Computed values

Task: estimate the HSE06@PBE result for a sheet of In2TeSe (P3m1) (3 layers).
Answer: calculated smallest valence-to-conduction band gap at the same k-point 1.175 eV

Q: What does HSE06@PBE give for the (110) surface of AgO4I (I-42m) (11.1 Å film)?
A: The calculated smallest valence-to-conduction band gap at the same k-point is 2.486 eV.

Task: estimate the MACE-MPA-0 (machine-learned potential) result for HfSnSi2O8 (P-1).
Answer: E_form -2.67 eV/atom

Task: estimate the DFT-PBE result for a neutral vacant aluminum site (Va_Al) (site 1 of 3) in BaSrAl8 (C2/m) (30 atoms per supercell).
Answer: mean outward displacement of first-shell atoms from the defect site -0.102 angstrom and largest atomic shift in the host crystal 0.166 angstrom